ordered In0.5Al0.5P (Pmm2, no. 25), neutral O interstitial defect (O(i)), 24-atom cell, from the pure elements; DFT (r2SCAN); energy of formation -2.12 eV